{"formula": "AgCaScSrTe4", "sg": "P2/m", "xc": "DFT-HSE06", "isotropic shear modulus μ (Hill approximation) [GPa]": 21.17, "E_Hill [GPa]": 54.88, "Voigt-Reuss-Hill Poisson ratio ν_VRH": 0.296, "v_L (polycrystal) [km s⁻¹]": 3.693, "speed of sound (shear waves, polycrystal) [km s⁻¹]": 1.988, "θ_D from elastic constants [K]": 211.1}
{"formula": "C4Mg3N8Zn", "sg": "C2", "xc": "M06-2X", "calculated E_gap [eV]": 7.18}
{"formula": "MgPt2Sc2", "sg": "P4/mbm", "case": "(100) surface, 14.9-Å-thick slab", "xc": "DFT-HSE06", "work function [eV]": 3.51}
{"formula": "InNiPdY", "sg": "F-43m", "case": "(110) surface, 4.6-Å-thick slab", "xc": "MACE-MPA-0 (machine-learned potential)", "surface formation energy [J/m^2]": 0.83}
{"formula": "Ta2VO6", "sg": "C2/m", "case": "(010) surface, 3.7 Å film", "xc": "DFT-HSE06", "ionization energy [eV]": 4.77}
{"formula": "Co5Fe3Pd2", "sg": "P3m1", "xc": "DFT-HSE06", "density of states within about 0.4 eV of the Fermi energy [states/eV per atom]": 0.387, "spin polarisation in the vicinity of the Fermi level [%]": -42.06, "largest atomic spin magnetic moment [μ_B]": 3.297}
{"formula": "Sn7ZnO8", "sg": "Amm2", "case": "neutral Sn vacancy (site 5 of 5), 32-atom cell", "xc": "r²SCAN+rVV10", "calculated largest eigenvalue gap in the neighborhood of the Fermi level [eV]": 1.012, "calculated ε(lowest unoccupied) − ε(highest occupied) [eV]": 0.032}
{"formula": "Mn5Nb4V", "sg": "P4/mmm", "case": "(110) surface, 6.3-Å-thick slab", "xc": "DFT-r2SCAN", "remark": "doubtful", "mean NN distance [angstrom]": 2.590, "film thickness measured between the outermost atomic centers [angstrom]": 4.801, "closest atom–atom distance [angstrom]": 2.519}
{"formula": "Mo3Se6TaTe2", "sg": "P1", "case": "neutral molybdenum vacancy defect (site 3 of 3), 24-atom simulation cell", "xc": "DFT-r2SCAN", "density of states within about 0.4 eV of the Fermi energy [states/eV per atom]": 0.458}
{"formula": "InOY3", "sg": "P63/mmc", "case": "neutral indium vacancy defect, relative to the pure elements, supercell of 30 atoms", "xc": "TM", "remark": "doubtful: it includes the strain energy of another functional's geometry", "E_f [eV]": 4.27}
{"formula": "BaLaTe2", "sg": "P4/mmm", "case": "neutral barium-on-lanthanum antisite, 32-atom simulation cell", "xc": "HISS", "density of states within about 0.4 eV of the Fermi energy [states/eV per atom]": 0.354}
{"formula": "Au2GaPdSc4", "sg": "R-3m", "case": "zinc replacing gallium, substitution level 1/4", "xc": "OFR2", "density of states within about 0.4 eV of the Fermi energy [states/eV per atom]": 0.693}